Computed values

crystal	symmetry	case	method	result
ordered W0.25Mo0.75Se2	#187	-0.75% [11-20] uniaxial strain	r²SCAN+D3(BJ)	lowest optical phonon at the zone centre (negative if imaginary) 16.74 cm⁻¹
Y2Mn2Ga	Cmmm	-	PBEsol	density of states within about 0.2 eV of the Fermi level 0.884 states/eV per atom; shear modulus (Hill average) 33.15 GPa; Young's modulus (Hill average) 88.65 GPa; Poisson's ratio (Hill average) 0.337; longitudinal speed of sound in a polycrystal 4.644 km/s; transverse speed of sound in a polycrystal 2.302 km/s